DFT results

At the DD-r2SCAN level, a vacancy–vacancy defect pair (V_Si–V_O) in α-quartz silicon dioxide (P3221, trigonal) (N↑ − N↓ equivalent to 0 μB at q = +2 and 1 μB at q = +1, higher-lying local minimum at q = +2) (remark: a lower electronic state was found; it has rearranged away from the named sites; one charge is never the lowest (negative U); an unsure charge correction; the carrier changes its orbital on the way; one vibration describes it poorly; such barriers missed their lab check, and real ones can be far lower) shows a classical capture barrier from the configuration-coordinate curves (hole capture at charge +1) of 0.74 eV and a Marcus capture barrier (hole capture at charge +1) of 0.12 eV.
According to r2SCAN+rVV10, t-Hf0.5Zr0.5O2:Al (P42/nmc) with 6.25% Al on the cation sublattice and 1.56% charge-compensating V_O on the O sublattice (epitaxially strained to the (001) plane of the polar phase at -3% biaxial strain, in its own lowest-energy orientation, single Hf15Zr15Al2O63 SQS) (remark: this method missed its lab check; the tetragonal cell is distorted, and is tetragonal only on average) has a mean static permittivity (at fixed strain) of 30.5, a static permittivity normal to the film (at fixed strain, with its fourfold axis along the film's normal) of 18.1, a lowest principal static permittivity (at fixed strain) of 18.1, a middle principal static permittivity (at fixed strain) of 34.7 and a highest principal static permittivity (at fixed strain) of 38.8.